DFT results

## V2O3(SeO3)2 (P21/c)
hybrid DFT (HSE06) results
calculated smallest direct band-gap energy Eg,dir: 3.21 eV
calculated band gap with SOC: 3.21 eV

## monoclinic C14H14MnN10 (P2_1/c, #14)
r2SCAN+rVV10 results
calculated smallest direct band-gap energy Eg,dir: 0.76 eV

## TlMnBr3 (Pnma)
hybrid DFT (HSE06) results
calculated smallest direct band-gap energy Eg,dir: 3.88 eV
calculated band gap with SOC: 3.00 eV

## monoclinic Y2CoRhO6 (P2_1/c, #14)
hybrid DFT (HSE06) results
calculated smallest direct band-gap energy Eg,dir: 2.62 eV
calculated band gap with SOC: 2.56 eV

## tetragonal Ra2PtH4 (I4/mmm, #139)
hybrid DFT (HSE06) results
calculated smallest direct band-gap energy Eg,dir: 2.58 eV
calculated band gap with SOC: 2.28 eV
calculated Eg^dir (with SOC): 2.34 eV

## monoclinic Rb3Ce2BiTe6 (C2/m, #12)
hybrid DFT (HSE06) results
calculated smallest direct band-gap energy Eg,dir: 2.94 eV

## triclinic LiFeV(PO4)2(OH)2 (P1, #1)
hybrid DFT (HSE06) results
calculated smallest direct band-gap energy Eg,dir: 3.16 eV

## Ba2MnSi2O7 (P-421m)
hybrid DFT (HSE06) results
calculated smallest direct band-gap energy Eg,dir: 4.45 eV